1. gold indium antimonide (AuInSb) (I4mm): DFT (r2SCAN) volume 23 Å³ per atom